DFT results

We ran r2SCAN on hexagonal Ag2O (P-3m1) and found that its a-axis lattice constant is 3.179 Å, its lattice parameter c is 4.881 Å, its crystallographic density D_x is 9.007 g/cm^3, its mean nearest-neighbour distance is 2.314 Å and its O–neighbour distance averaged over the 6 closest atoms is 2.314 Å. In experiments on it, a = 3.072, c = 4.941 Å (CdI2 type (C6), high-pressure phase). In experiments on Ag2O (Pn-3m), the density is 7143 kg/m³ (290 K).
When a Cu-for-Zn substitution in Cd₂ZnSeTe₂ (Imm2, #44) (1 in 5) is calculated with PBEsol, the a-axis lattice constant is 4.355 Å, the lattice parameter b is 4.391 Å, the lattice parameter c is 18.65 Å, the ⟨d⟩ from the doped site to its 4 NNs is 2.505 Å and the relative change in volume per atom is -0.964 %.
We ran PBE on Ge₅Si₃C₄ (Pm, #6) and found that its a-axis lattice constant is 6.093 Å, its lattice parameter b is 3.472 Å, its lattice parameter c is 8.549 Å and its β (conventional cell) is 90.48 °.
When As substituting for Pb (6-fold site) in Pd3Pb2S2 (R-3m) (12.5% As) is calculated with PBEsol, the a-axis lattice constant is 5.968 Å, the lattice parameter c is 13.51 Å, the ⟨d⟩ from the doped site to its 6 NNs is 2.647 Å and the relative change in volume per atom is -1.325 %.
When a Ta-for-Nb substitution in β-Nb₂N (P3̄1m, #162) (5.56% Ta) is calculated with PBEsol, the a-axis lattice constant is 5.265 Å, the lattice parameter c is 4.939 Å, the ⟨d⟩ from the doped site to its 3 NNs is 2.140 Å and the relative change in volume per atom is 0.001 %.
We ran PBE+D3(BJ) on a Si-for-Ga substitution in CuGaI₄ (C2/m, #12) (25% Si) and found that its a-axis lattice constant is 13.54 Å, its lattice parameter b is 3.929 Å, its ⟨d⟩ from the doped site to its 6 NNs is 2.880 Å and its relative change in volume per atom is 0.727 %.
We ran PBEsol on WP (P6̄m2, #187) and found that its a-axis lattice constant is 3.214 Å, its lattice parameter c is 3.196 Å, its crystallographic density D_x is 12.48 g/cm^3, its mean nearest-neighbour distance is 2.449 Å and its minimum atomic pair distance r_min is 2.449 Å. Measurements on WP (Pnma) find a density of 12.365 g/cm³ (X-ray).
When CaMgO₄ (P2₁/c, #14) is calculated with PBEsol, the a-axis lattice constant is 5.111 Å, the lattice parameter b is 5.013 Å, the lattice parameter c is 5.168 Å, the crystallographic density D_x is 3.220 g/cm^3, the mean nearest-neighbour distance is 1.717 Å and the β (conventional cell) is 91.15 °.
We ran PBEsol on Co3NiSi8 (Pm-3m) and found that its a-axis lattice constant is 5.319 Å.
When an Al-for-Pb substitution (3-fold site) in PbZnSSe (P3m1, #156) (25% Al) is calculated with PBE+D3(BJ), the a-axis lattice constant is 3.913 Å, the lattice parameter c is 14.72 Å, the ⟨d⟩ from the doped site to its 3 NNs is 2.388 Å and the relative change in volume per atom is -2.855 %.
When BaZrO₃ (I4/mcm, #140) is calculated with r2SCAN, the a-axis lattice constant is 5.945 Å, the lattice parameter c is 8.412 Å, the crystallographic density D_x is 6.178 g/cm^3, the mean nearest-neighbour distance is 2.267 Å and the minimum atomic pair distance r_min is 2.103 Å. As measured, BaZrO3 (cubic, Pm-3m) has a density of 6.26 g/cm³ (theoretical (X-ray) density).
We ran r2SCAN on S substituting for N in Hf2CN (P4/mmm) (12.5% S) and found that its a-axis lattice constant is 3.268 Å, its lattice parameter c is 4.605 Å, its ⟨d⟩ from the doped site to its 6 NNs is 2.462 Å and its relative change in volume per atom is 2.880 %.
When a Te-for-Sb substitution (site 3 of 3) in Ga₇P₄Sb₃ (P1, #1) (1 in 6) is calculated with PBE, the a-axis lattice constant is 4.139 Å, the lattice parameter b is 7.161 Å, the lattice parameter c is 12.26 Å, the ⟨d⟩ from the doped site to its 4 NNs is 2.748 Å and the relative change in volume per atom is 1.335 %.
When MgCdZn2S4 (P3m1) (under +1.5% of biaxial strain in the (0001) plane) is calculated with PBEsol, the a-axis lattice constant is 3.970 Å and the lattice parameter c is 12.74 Å.
When a Br-for-Se substitution in Ge₂SSe (Pmn2₁, #31) (under +2.4% of biaxial strain in the (010) plane (on the ordered crystal's own axes), 25% Br) is calculated with rev-vdW-DF2, the a-axis lattice constant is 3.877 Å, the lattice parameter b is 10.69 Å, the lattice parameter c is 4.458 Å, the ⟨d⟩ from the doped site to its 3 NNs is 2.944 Å and the relative change in volume per atom is 0.358 %.
We ran PBEsol on Sc₃In₂GaN₆ (C2/m, #12) and found that its a-axis lattice constant is 5.553 Å, its lattice parameter b is 9.625 Å, its lattice parameter c is 5.417 Å, its crystallographic density D_x is 6.322 g/cm^3, its mean nearest-neighbour distance is 2.212 Å and its β (conventional cell) is 109.9 °.